Computed values

DFT (r2SCAN) predicts that Ge25Se48Te27 glass (remark: a learned potential made the glass) has a total dielectric constant (electronic + ionic) of 12.2. r²SCAN+rVV10 gives amorphous Sb20In17Si6Se57 (remark: a learned potential made the glass) a mass per unit volume of 5.096 g/cm³, an elastic modulus (E) of 24.6 GPa, a mean number of nearest neighbours of 3.06, a mean bond length ⟨d⟩ of 2.631 Å and a formation energy relative to the pure elements of -0.369 eV per atom.